Q: What does LDA give for rs-AlN with 25 cation% Mg and 25 cation% Sn (stress-free, one quasi-random Al24Mg12Sn12N48 cell) (remark: the same calculation in HSE06 missed its lab check)?
A: The calculated band gap (counting any defect levels) is 2.61 eV.

Task: estimate the HSE06 on r2SCAN+rVV10 geometries result for Pca2₁ HfO2 with La on 6.25% and Ta on 6.25% of the cation sites (clamped to the polar phase's (001) plane at -2% biaxial strain, in its own lowest orientation, one quasi-random Hf28La2Ta2O64 cell) (remark: not checked against measurements).
Answer: calculated band gap (counting any defect levels) 5.28 eV